Computed values

r2SCAN+rVV10 run on NaLiSnSe2 (C2/m), Mössbauer signal from 119Sn nuclei finished: Sn isomer shift δ (vs. CaSnO3 or SnO2) = 3.14 mm/s, electric quadrupole splitting at the tin nucleus = 1.22 mm/s, EFG V_zz (Sn) = -14.7 ×10²¹ V/m², electric field gradient asymmetry η at the tin nucleus = 0.16
DFT-r2SCAN run on NdPtSn (Pnma), Mössbauer signal from 119Sn nuclei finished: Sn isomer shift δ (vs. CaSnO3 or SnO2) = 1.67 mm/s, electric quadrupole splitting at the tin nucleus = -0.71 mm/s, EFG V_zz (Sn) = 8.59 ×10²¹ V/m², electric field gradient asymmetry η at the tin nucleus = 0.12
r2SCAN+rVV10 run on RbLiSnO2 (C2/m), Mössbauer signal from 119Sn nuclei finished: Sn isomer shift δ (vs. CaSnO3 or SnO2) = 2.30 mm/s, electric quadrupole splitting at the tin nucleus = 2.45 mm/s, EFG V_zz (Sn) = -29.5 ×10²¹ V/m², electric field gradient asymmetry η at the tin nucleus = 0.12
DFT-r2SCAN run on Mg3Ru2CuSn3 (P-62m), Mössbauer signal from 119Sn nuclei finished: Sn isomer shift δ (vs. CaSnO3 or SnO2) = 1.61 mm/s, electric quadrupole splitting at the tin nucleus = -0.77 mm/s, EFG V_zz (Sn) = 8.87 ×10²¹ V/m², electric field gradient asymmetry η at the tin nucleus = 0.50
DFT-r2SCAN run on CaAgSn (P-6m2), Mössbauer signal from 119Sn nuclei finished: Sn isomer shift δ (vs. CaSnO3 or SnO2) = 1.91 mm/s, electric quadrupole splitting at the tin nucleus = -1.64 mm/s, EFG V_zz (Sn) = 19.8 ×10²¹ V/m², electric field gradient asymmetry η at the tin nucleus = 0.00
r2SCAN+rVV10 run on SrMgSn2Cl8 (P2/m), 119Sn Mössbauer spectrum finished: Sn isomer shift δ (vs. CaSnO3 or SnO2) = 4.41 mm/s, electric quadrupole splitting at the tin nucleus = -0.11 mm/s, EFG V_zz (Sn) = 1.21 ×10²¹ V/m², electric field gradient asymmetry η at the tin nucleus = 0.80
DFT-r2SCAN run on BaZn3Sn4O12 (Im-3), Mössbauer signal from 119Sn nuclei finished: Sn isomer shift δ (vs. CaSnO3 or SnO2) = 0.11 mm/s, electric quadrupole splitting at the tin nucleus = -0.04 mm/s, EFG V_zz (Sn) = 0.44 ×10²¹ V/m², electric field gradient asymmetry η at the tin nucleus = 0.00
DFT-r2SCAN run on Mg3RuRh2Sn3 (P-62m), Mössbauer signal from 119Sn nuclei finished: Sn isomer shift δ (vs. CaSnO3 or SnO2) = 1.73 mm/s, electric quadrupole splitting at the tin nucleus = -1.27 mm/s, EFG V_zz (Sn) = 13.7 ×10²¹ V/m², electric field gradient asymmetry η at the tin nucleus = 0.89
r2SCAN+rVV10 run on InCrSnCl6 (P312), Mössbauer signal from 119Sn nuclei finished: Sn isomer shift δ (vs. CaSnO3 or SnO2) = 4.36 mm/s, electric quadrupole splitting at the tin nucleus = -0.32 mm/s, EFG V_zz (Sn) = 3.88 ×10²¹ V/m², electric field gradient asymmetry η at the tin nucleus = 0.02
r2SCAN+rVV10 run on SnSb6Te10 (R-3m), Mössbauer signal from 119Sn nuclei finished: Sn isomer shift δ (vs. CaSnO3 or SnO2) = 3.43 mm/s, electric quadrupole splitting at the tin nucleus = -0.03 mm/s, EFG V_zz (Sn) = 0.34 ×10²¹ V/m², electric field gradient asymmetry η at the tin nucleus = 0.00
r2SCAN+rVV10 run on Sr3SnBi4 (Pmn21), Mössbauer signal from 119Sn nuclei finished: Sn isomer shift δ (vs. CaSnO3 or SnO2) = 2.57 mm/s, electric quadrupole splitting at the tin nucleus = -0.48 mm/s, EFG V_zz (Sn) = 5.80 ×10²¹ V/m², electric field gradient asymmetry η at the tin nucleus = 0.05
r2SCAN+rVV10 run on RbCdSnBr5 (C2/c), 119Sn Mössbauer spectrum finished: Sn isomer shift δ (vs. CaSnO3 or SnO2) = 4.22 mm/s, electric quadrupole splitting at the tin nucleus = 0.72 mm/s, EFG V_zz (Sn) = -8.70 ×10²¹ V/m², electric field gradient asymmetry η at the tin nucleus = 0.08
DFT-r2SCAN run on SnNb(PO4)2 (C2/m), Mössbauer signal from 119Sn nuclei finished: Sn isomer shift δ (vs. CaSnO3 or SnO2) = 4.61 mm/s, electric quadrupole splitting at the tin nucleus = 0.70 mm/s, EFG V_zz (Sn) = 7.39 ×10²¹ V/m², electric field gradient asymmetry η at the tin nucleus = 0.97
DFT-r2SCAN run on Ba2CrSnO6 (I4/mmm), 119Sn Mössbauer spectrum finished: Sn isomer shift δ (vs. CaSnO3 or SnO2) = 0.09 mm/s, electric quadrupole splitting at the tin nucleus = 0.51 mm/s, EFG V_zz (Sn) = -6.16 ×10²¹ V/m², electric field gradient asymmetry η at the tin nucleus = 0.02
r2SCAN+rVV10 run on Ga2SnCl8 (C2/m), Mössbauer signal from 119Sn nuclei finished: Sn isomer shift δ (vs. CaSnO3 or SnO2) = 4.38 mm/s, electric quadrupole splitting at the tin nucleus = 0.46 mm/s, EFG V_zz (Sn) = -5.02 ×10²¹ V/m², electric field gradient asymmetry η at the tin nucleus = 0.83
r2SCAN+rVV10 run on Cs3Sn2Cl7 (I4/mmm), Mössbauer signal from 119Sn nuclei finished: Sn isomer shift δ (vs. CaSnO3 or SnO2) = 4.23 mm/s, electric quadrupole splitting at the tin nucleus = 0.05 mm/s, EFG V_zz (Sn) = -0.63 ×10²¹ V/m², electric field gradient asymmetry η at the tin nucleus = 0.00
r2SCAN+rVV10 run on Na2CdSnSe2S2 (C2), Mössbauer signal from 119Sn nuclei finished: Sn isomer shift δ (vs. CaSnO3 or SnO2) = 1.43 mm/s, electric quadrupole splitting at the tin nucleus = -0.59 mm/s, EFG V_zz (Sn) = 6.90 ×10²¹ V/m², electric field gradient asymmetry η at the tin nucleus = 0.38
r2SCAN+rVV10 run on Sc5SnBi4 (I4/m), 119Sn Mössbauer spectrum finished: Sn isomer shift δ (vs. CaSnO3 or SnO2) = 1.95 mm/s, electric quadrupole splitting at the tin nucleus = -0.16 mm/s, EFG V_zz (Sn) = 1.91 ×10²¹ V/m², electric field gradient asymmetry η at the tin nucleus = 0.00
DFT-r2SCAN run on Y2PtSn (P21/m), Mössbauer signal from 119Sn nuclei finished: Sn isomer shift δ (vs. CaSnO3 or SnO2) = 1.82 mm/s, electric quadrupole splitting at the tin nucleus = 0.45 mm/s, EFG V_zz (Sn) = -5.09 ×10²¹ V/m², electric field gradient asymmetry η at the tin nucleus = 0.67
DFT-r2SCAN run on Ni2HfSn (P63/mmc), Mössbauer signal from 119Sn nuclei finished: Sn isomer shift δ (vs. CaSnO3 or SnO2) = 1.40 mm/s, electric quadrupole splitting at the tin nucleus = -1.54 mm/s, EFG V_zz (Sn) = 18.6 ×10²¹ V/m², electric field gradient asymmetry η at the tin nucleus = 0.00
DFT-r2SCAN run on VGaSn (Pnma), Mössbauer signal from 119Sn nuclei finished: Sn isomer shift δ (vs. CaSnO3 or SnO2) = 2.10 mm/s, electric quadrupole splitting at the tin nucleus = 1.98 mm/s, EFG V_zz (Sn) = -23.1 ×10²¹ V/m²
DFT-r2SCAN run on MnSnGeO5 (C2/c), Mössbauer signal from 119Sn nuclei finished: Sn isomer shift δ (vs. CaSnO3 or SnO2) = 0.04 mm/s, electric quadrupole splitting at the tin nucleus = 0.81 mm/s, EFG V_zz (Sn) = -9.26 ×10²¹ V/m², electric field gradient asymmetry η at the tin nucleus = 0.60
DFT-r2SCAN run on AgAu7Ga2Sn2 (I4/mmm), Mössbauer signal from 119Sn nuclei finished: Sn isomer shift δ (vs. CaSnO3 or SnO2) = 2.47 mm/s, electric quadrupole splitting at the tin nucleus = 0.06 mm/s, EFG V_zz (Sn) = -0.71 ×10²¹ V/m², electric field gradient asymmetry η at the tin nucleus = 0.39
r2SCAN+rVV10 run on 4H-tin(IV) selenide, Mössbauer signal from 119Sn nuclei finished: Sn isomer shift δ (vs. CaSnO3 or SnO2) = 1.36 mm/s, electric quadrupole splitting at the tin nucleus = 0.00 mm/s, EFG V_zz (Sn) = 0.017 ×10²¹ V/m², electric field gradient asymmetry η at the tin nucleus = 0.00
DFT-r2SCAN run on Pd5Ag2Sn (I4/mmm), Mössbauer signal from 119Sn nuclei finished: Sn isomer shift δ (vs. CaSnO3 or SnO2) = 1.58 mm/s, electric quadrupole splitting at the tin nucleus = 0.35 mm/s, EFG V_zz (Sn) = -4.20 ×10²¹ V/m², electric field gradient asymmetry η at the tin nucleus = 0.00
DFT-r2SCAN run on UIrSn (P-62m), Mössbauer signal from 119Sn nuclei finished: Sn isomer shift δ (vs. CaSnO3 or SnO2) = 1.64 mm/s
DFT-r2SCAN run on MgSn2 (Fddd), Mössbauer signal from 119Sn nuclei finished: Sn isomer shift δ (vs. CaSnO3 or SnO2) = 2.64 mm/s, electric quadrupole splitting at the tin nucleus = -0.51 mm/s, EFG V_zz (Sn) = 5.96 ×10²¹ V/m², electric field gradient asymmetry η at the tin nucleus = 0.50
DFT-r2SCAN run on Mn3Cr2Sn(PO4)6 (P1), Mössbauer signal from 119Sn nuclei finished: Sn isomer shift δ (vs. CaSnO3 or SnO2) = -0.15 mm/s, electric quadrupole splitting at the tin nucleus = -0.31 mm/s, EFG V_zz (Sn) = 3.65 ×10²¹ V/m², electric field gradient asymmetry η at the tin nucleus = 0.28
DFT-r2SCAN run on BaCu2SnGe (P4/nmm), Mössbauer signal from 119Sn nuclei finished: Sn isomer shift δ (vs. CaSnO3 or SnO2) = 2.08 mm/s, electric quadrupole splitting at the tin nucleus = 1.55 mm/s, EFG V_zz (Sn) = -18.7 ×10²¹ V/m², electric field gradient asymmetry η at the tin nucleus = 0.00
DFT-r2SCAN run on BaSn2F6 (C2/c), Mössbauer signal from 119Sn nuclei finished: Sn isomer shift δ (vs. CaSnO3 or SnO2) = 3.21 mm/s, electric quadrupole splitting at the tin nucleus = 2.22 mm/s, EFG V_zz (Sn) = -26.8 ×10²¹ V/m², electric field gradient asymmetry η at the tin nucleus = 0.09
DFT-r2SCAN run on CaSnF6 (P312), Mössbauer signal from 119Sn nuclei finished: Sn isomer shift δ (vs. CaSnO3 or SnO2) = -0.34 mm/s, electric quadrupole splitting at the tin nucleus = 0.19 mm/s, EFG V_zz (Sn) = -2.27 ×10²¹ V/m², electric field gradient asymmetry η at the tin nucleus = 0.00
DFT-r2SCAN run on Sc6Sn2Ge (P-62m), Mössbauer signal from 119Sn nuclei finished: Sn isomer shift δ (vs. CaSnO3 or SnO2) = 1.75 mm/s, electric quadrupole splitting at the tin nucleus = -0.57 mm/s, EFG V_zz (Sn) = 6.91 ×10²¹ V/m², electric field gradient asymmetry η at the tin nucleus = 0.00